DFT results

r2SCAN meta-GGA run on amorphous indium gallium zinc oxide with an atomic ratio of In:Ga:Zn = 10:1:1, In atom (bonded to 6 O; to 5 O without the defect; 2.55 Å from the defect) at interstitial H (charge -1; as a hydroxyl; nearest metals In at 2.5 Å, In at 2.7 Å, In at 2.8 Å, Ga at 2.8 Å and Ga at 2.9 Å) (remark: not checked against measurements; a learned potential made the glass; it may ionize in a larger cell; metals trap two of the electrons, and in HSE06 such forms are almost never as stable as charge +1; without the cell's charged background, about 0.2 eV higher per unit of positive charge; with the core hole its sign may differ) finished: initial-state In 1s core-level binding energy shift relative to the In average in the defect-free film = -0.12 eV, initial-state ΔBE(In 1s) vs. the same atom without the defect = -0.34 eV